| compound | case | functional | remark | result |
|---|---|---|---|---|
| α-cristobalite SiO2(101) with 4.9 single silanols per nm² | etch step (*O)3SiF + H2O(g) → (*O)2SiF(OH) + *OH (H2O breaking the Si-O back bond; biaxially strained by -2%), 1.57 nm² cell | transition-state theory on HSE06-D3(BJ)//r²SCAN+rVV10 with a ωB97M-V cluster correction | r2SCAN+rVV10 missed its lab check on barriers; a higher saddle may lie on the way | common logarithm of the rate in s⁻¹ per empty site for crossing the barrier from the gas at 1 Torr and 25 °C -18.7; common logarithm of the rate in s⁻¹ per empty site for crossing the barrier from the gas at 1 Torr and 250 °C -9.9; common logarithm of the rate in s⁻¹ per empty site for crossing the barrier from the gas at 1 Torr and 600 °C -5.1; log10 k (k in s⁻¹, reaction from the adsorbed state, 25 °C) -18.5; log10 k (k in s⁻¹, reaction from the adsorbed state, 250 °C) -5.5; log10 k (k in s⁻¹, reaction from the adsorbed state, 600 °C) 1.3 |
| clean Ge(001)-(2×1) | reaction NH3(g) → NH2* + H* (dissociative adsorption; NH2 goes to the Ge atom and H to the Sn atom) at neighbouring atoms of two dimers in one row (bare Ge and bare Sn), 2.56 nm² cell | transition-state theory on rev-vdW-DF2//r²SCAN+rVV10 | r2SCAN+rVV10 missed its lab check on barriers | lg(r/s⁻¹) per free surface site, gas → TS, 1 Torr, 300 °C -1.8; lg(r/s⁻¹) per free surface site, gas → TS, 1 Torr, 400 °C -1.2; lg(r/s⁻¹) per free surface site, gas → TS, 1 Torr, 500 °C -0.8; log10 of the surface reaction rate constant in s⁻¹, starting from the adsorbed state, at 300 °C 0.8; log10 of the surface reaction rate constant in s⁻¹, starting from the adsorbed state, at 400 °C 2.5; log10 of the surface reaction rate constant in s⁻¹, starting from the adsorbed state, at 500 °C 3.8 |
| (2×2) reconstruction of clean InP(111)A | reaction H2O(g) → OH* + H* (dissociative adsorption; OH goes to the In atom and H to the P atom) at two bonded surface atoms (bare In and bare P), 1.80 nm² cell | transition-state theory on HSE06-D3(BJ)//r²SCAN+rVV10 | r2SCAN+rVV10 missed its lab check on barriers | lg(r/s⁻¹) per free surface site, gas → TS, 1 Torr, 400 °C -2.1; lg(r/s⁻¹) per free surface site, gas → TS, 1 Torr, 550 °C -1.2; lg(r/s⁻¹) per free surface site, gas → TS, 1 Torr, 700 °C -0.5; log10 of the surface reaction rate constant in s⁻¹, starting from the adsorbed state, at 400 °C 4.2; log10 of the surface reaction rate constant in s⁻¹, starting from the adsorbed state, at 550 °C 5.7; log10 of the surface reaction rate constant in s⁻¹, starting from the adsorbed state, at 700 °C 6.7 |
| Ge(110) with a monolayer of H (one on each outermost Ge atom) | etch step (*Ge)(*GeH)2GeH + CF2(g) → (*Ge)(*GeH)GeH-CF2-*GeH (CF2 inserting into the Ge-Ge chain bond), 1.36 nm² cell | transition-state theory on RPBE//r²SCAN+rVV10 | r2SCAN+rVV10 missed its lab check on barriers; a barrierless path may exist | common logarithm of the rate in s⁻¹ per empty site for crossing the barrier from the gas at 1 Torr and 25 °C -14.3; common logarithm of the rate in s⁻¹ per empty site for crossing the barrier from the gas at 1 Torr and 250 °C -7.5; common logarithm of the rate in s⁻¹ per empty site for crossing the barrier from the gas at 1 Torr and 600 °C -3.8 |
| hydroxyl-terminated hexagonal La2O3(0001) with a surface OH density of 10.0 nm⁻² | reaction O-Zr(C5H5)(NMe2)2* + H2O → O-Zr(C5H5)(NMe2)(OH)* + HNMe2 (co-reactant's ligand exchange; following O-H* + ZrCp(NMe2)3 → O-Zr(C5H5)(NMe2)2* + HNMe2; the grafted Zr is bonded to one O and one OH of the surface), 1.20 nm² cell | transition-state theory on ωB97M-V//r²SCAN+rVV10 | r2SCAN+rVV10 missed its lab check on barriers; the barrier may be largely the molecule's release from another site | lg(r/s⁻¹) per free surface site, gas → TS, 1 Torr, 400 °C 4.9; log10 of the surface reaction rate constant in s⁻¹, starting from the adsorbed state, at 100 °C 8.3; log10 of the surface reaction rate constant in s⁻¹, starting from the adsorbed state, at 200 °C 9.4; log10 of the surface reaction rate constant in s⁻¹, starting from the adsorbed state, at 300 °C 10.1; log10 of the surface reaction rate constant in s⁻¹, starting from the adsorbed state, at 400 °C 10.6 |
| H-covered GaP(001)-2×2 | reaction Ga(CH3)3(g) + H* → Ga(CH3)2* + CH4(g) (exchange with a surface group; the molecule's C atom bonds to the surface group's H atom, and the rest of the molecule stays on the surface) at a surface P atom, one H on each dimer, 1.18 nm² cell | transition-state theory on RPBE//r²SCAN+rVV10 | not checked against measurements | lg(r/s⁻¹) per free surface site, gas → TS, 1 Torr, 400 °C -6.8; lg(r/s⁻¹) per free surface site, gas → TS, 1 Torr, 550 °C -5.5; lg(r/s⁻¹) per free surface site, gas → TS, 1 Torr, 700 °C -4.6 |
| uncovered GaAs (110) crystal face | etch step *Ga + *AsH2 + HBr(g) → *Ga-Br + AsH3(g) (HBr turning AsH2 into AsH3; once the site has reacted with 2 HBr), 1.35 nm² cell | transition-state theory on RPBE//r²SCAN+rVV10 | not checked against measurements; the barrier may be largely the molecule's release from another site | common logarithm of the rate in s⁻¹ per empty site for crossing the barrier from the gas at 1 Torr and 250 °C -0.2; common logarithm of the rate in s⁻¹ per empty site for crossing the barrier from the gas at 1 Torr and 600 °C 0.9 |
| Si0.5Ge0.5(100)-(2×1), with one H on each dimer atom | reaction Si-H* + InMe3 → Si-InMe2* + CH4 (ligand exchange on a hydrogen-ended surface), 1.22 nm² cell | transition-state theory on ωB97M-V//r²SCAN+rVV10 with a CCSD(T) cluster correction | not checked against measurements; one random arrangement of the alloy | lg(r/s⁻¹) per free surface site, gas → TS, 1 Torr, 100 °C -10.5; lg(r/s⁻¹) per free surface site, gas → TS, 1 Torr, 200 °C -8.3; lg(r/s⁻¹) per free surface site, gas → TS, 1 Torr, 300 °C -6.9; lg(r/s⁻¹) per free surface site, gas → TS, 1 Torr, 400 °C -5.8; log10 of the surface reaction rate constant in s⁻¹, starting from the adsorbed state, at 100 °C -5.0; log10 of the surface reaction rate constant in s⁻¹, starting from the adsorbed state, at 200 °C -1.3 |
| pristine tetragonal SrTiO3(001) with TiO2 termination | etch step CHF3(g) → CHF2 (on 1 O and 1 Ti) + F (on 1 Ti) (CHF3 breaking its C-F bond), 1.21 nm² cell | transition-state theory on r²SCAN+rVV10 | not checked against measurements | log10 of the pseudo-first-order rate constant in s⁻¹ per free site, from the gas at 1 Torr and 25 °C -11.7; log10 of the pseudo-first-order rate constant in s⁻¹ per free site, from the gas at 1 Torr and 250 °C -6.2; log10 of the pseudo-first-order rate constant in s⁻¹ per free site, from the gas at 1 Torr and 600 °C -3.0; log10 of the surface reaction rate constant in s⁻¹ at 25 °C, from the adsorbed state -10.3; log10 of the surface reaction rate constant in s⁻¹ at 250 °C, from the adsorbed state -0.6; log10 of the surface reaction rate constant in s⁻¹ at 600 °C, from the adsorbed state 4.6 |
| NH2/NH-terminated β-Si3N4(0001) (6.0 NH2/nm², 6.0 NH/nm²) | etch step (*N)SiF3 + H2S(g) → *NH + SiF3(SH)(g) (H2S breaking the last Si-N back bond; once the site has reacted with 2 HF; the site also has a dative bond), 1.50 nm² cell | transition-state theory on HSE06-D3(BJ)//r²SCAN+rVV10 | r2SCAN+rVV10 missed its lab check on barriers; other bonds change too; the reference surface relaxed to a lower form | common logarithm of the rate in s⁻¹ per empty site for crossing the barrier from the gas at 1 Torr and 25 °C -12.0; common logarithm of the rate in s⁻¹ per empty site for crossing the barrier from the gas at 1 Torr and 250 °C -6.0; common logarithm of the rate in s⁻¹ per empty site for crossing the barrier from the gas at 1 Torr and 600 °C -2.6; log10 k (k in s⁻¹, reaction from the adsorbed state, 25 °C) -8.0; log10 k (k in s⁻¹, reaction from the adsorbed state, 250 °C) 0.4; log10 k (k in s⁻¹, reaction from the adsorbed state, 600 °C) 5.0 |
| hydroxylated monoclinic-phase ZrO2(001) at 7.5 bridging OH per nm² | reaction O-Zr(NMe2)3* + H2O → O-Zr(NMe2)2(OH)* + HNMe2 (co-reactant's ligand exchange; following O-H* + Zr(NMe2)4 → O-Zr(NMe2)3* + HNMe2; the grafted Zr is bonded to two O and one OH of the surface), 1.07 nm² cell | transition-state theory on rev-vdW-DF2//r²SCAN+rVV10 | r2SCAN+rVV10 missed its lab check on barriers; a higher saddle may lie on the way; a lower path may exist; the barrier may be largely the molecule's release from another site | log_10 r for barrier crossing from the gas phase (r in s⁻¹ per unoccupied site, p = 1 Torr, T = 100 °C) 3.8; log_10 r for barrier crossing from the gas phase (r in s⁻¹ per unoccupied site, p = 1 Torr, T = 200 °C) 3.3; log_10 r for barrier crossing from the gas phase (r in s⁻¹ per unoccupied site, p = 1 Torr, T = 300 °C) 3.1; log_10 r for barrier crossing from the gas phase (r in s⁻¹ per unoccupied site, p = 1 Torr, T = 400 °C) 2.9; base-10 logarithm of the forward reaction rate constant (s⁻¹) from the adsorbed complex at 100 °C 4.4; base-10 logarithm of the forward reaction rate constant (s⁻¹) from the adsorbed complex at 200 °C 6.1 |
| Si(110) with a monolayer of H (one on each outermost Si atom) | etch step (*Si)(*SiH)2Si• + CH2F2(g) → (*Si)(*SiH)2SiF + CH2F(g) (the dangling bond taking F from CH2F2), 1.25 nm² cell | transition-state theory on HSE06-D3(BJ)//r²SCAN+rVV10 with a ωB97M-V cluster correction | r2SCAN+rVV10 missed its lab check on barriers; semilocal DFT tends to lower or remove radicals' barriers | common logarithm of the rate in s⁻¹ per empty site for crossing the barrier from the gas at 1 Torr and 25 °C -16.0; common logarithm of the rate in s⁻¹ per empty site for crossing the barrier from the gas at 1 Torr and 250 °C -7.8; common logarithm of the rate in s⁻¹ per empty site for crossing the barrier from the gas at 1 Torr and 600 °C -3.2; log10 k (k in s⁻¹, reaction from the adsorbed state, 25 °C) -7.6 |
| otherwise clean InSb(110) surface | reaction PH3(g) + Cl* → PH2* + HCl(g) (exchange with a surface group; the molecule's H atom bonds to the surface group's Cl atom, and the rest of the molecule stays on the surface) at a surface In atom, a neighbouring Sb bears H, 1.80 nm² cell | transition-state theory on HSE06-D3(BJ)//r²SCAN+rVV10 | not checked against measurements; the barrier may be largely the molecule's release from another site; the products lie above the transition state; the saddle may be that of another motion | lg(r/s⁻¹) per free surface site, gas → TS, 1 Torr, 300 °C 0.3; lg(r/s⁻¹) per free surface site, gas → TS, 1 Torr, 400 °C 0.8; lg(r/s⁻¹) per free surface site, gas → TS, 1 Torr, 500 °C 1.1; log10 of the surface reaction rate constant in s⁻¹, starting from the adsorbed state, at 300 °C 2.4; log10 of the surface reaction rate constant in s⁻¹, starting from the adsorbed state, at 400 °C 4.0; log10 of the surface reaction rate constant in s⁻¹, starting from the adsorbed state, at 500 °C 5.2 |
| 6-coordinate surface site on α-AlF3(01-12) | ligand transfer F* + HBr → Br* + HF, which hands Br to a top Al atom (originally bonded to 6 F), 1.92 nm² cell | transition-state theory on rev-vdW-DF2//r²SCAN+rVV10 | r2SCAN+rVV10 missed its lab check on barriers; a higher saddle may lie on the way; a lower path may exist; the products lie above the transition state | log10 of the pseudo-first-order rate constant in s⁻¹ per free site, from the gas at 1 Torr and 150 °C -3.2; log10 of the pseudo-first-order rate constant in s⁻¹ per free site, from the gas at 1 Torr and 250 °C -2.2; log10 of the pseudo-first-order rate constant in s⁻¹ per free site, from the gas at 1 Torr and 350 °C -1.5; log10 of the surface reaction rate constant in s⁻¹ at 150 °C, from the adsorbed state -1.8; log10 of the surface reaction rate constant in s⁻¹ at 250 °C, from the adsorbed state 1.1; log10 of the surface reaction rate constant in s⁻¹ at 350 °C, from the adsorbed state 3.0 |
| α-Al2O3(0001) bearing 15.3 bridging OH per nm² (hydroxylated) | reaction O-SiH2(NEt2)* + H2O → O-SiH2(OH)* + HNEt2 (co-reactant's ligand exchange; following O-H* + SiH2(NEt2)2 → O-SiH2(NEt2)* + HNEt2; the grafted Si is bonded to one O of the surface), 1.37 nm² cell | transition-state theory on r²SCAN+rVV10 | this method missed its lab check on barriers; a higher saddle may lie on the way | log_10 r for barrier crossing from the gas phase (r in s⁻¹ per unoccupied site, p = 1 Torr, T = 100 °C) -13.5; log_10 r for barrier crossing from the gas phase (r in s⁻¹ per unoccupied site, p = 1 Torr, T = 200 °C) -10.2; log_10 r for barrier crossing from the gas phase (r in s⁻¹ per unoccupied site, p = 1 Torr, T = 300 °C) -8.1; log_10 r for barrier crossing from the gas phase (r in s⁻¹ per unoccupied site, p = 1 Torr, T = 400 °C) -6.5; base-10 logarithm of the forward reaction rate constant (s⁻¹) from the adsorbed complex at 100 °C -11.8; base-10 logarithm of the forward reaction rate constant (s⁻¹) from the adsorbed complex at 200 °C -6.8 |
| otherwise H-passivated Ge(001)-2×1 surface | reaction Si2H6(g) → SiH3* + SiH3* (dissociative adsorption; SiH3 goes to the Ge atom and SiH3 to the Ga atom) at the two atoms of one dimer (bare Ge and bare Ga), 2.56 nm² cell | transition-state theory on rev-vdW-DF2//r²SCAN+rVV10 | r2SCAN+rVV10 missed its lab check on barriers | lg(r/s⁻¹) per free surface site, gas → TS, 1 Torr, 300 °C -0.5; lg(r/s⁻¹) per free surface site, gas → TS, 1 Torr, 400 °C -0.1; lg(r/s⁻¹) per free surface site, gas → TS, 1 Torr, 500 °C 0.2; log10 of the surface reaction rate constant in s⁻¹, starting from the adsorbed state, at 300 °C 7.3; log10 of the surface reaction rate constant in s⁻¹, starting from the adsorbed state, at 400 °C 8.0; log10 of the surface reaction rate constant in s⁻¹, starting from the adsorbed state, at 500 °C 8.6 |